Q: What does r2SCAN+rVV10 shifted to the HSE06 gap give for (C12H10O4N2)Cl2 (C2)?
A: The index of refraction at 41° to the a-axis for a wavelength of 589 nm is 1.67, the refractive index nb at 589 nm is 1.81 and the n(589 nm) at 32° from c is 1.98.

Task: estimate the r2SCAN+rVV10 shifted to the HSE06 gap result for Rb2Np2ZrS6 (C2/m, monoclinic).
Answer: refractive index nb at 589 nm 2.48, refractive index along the a axis at 589 nm 2.83 and index of refraction at 589 nm for light polarized perpendicular to the ab-plane 2.24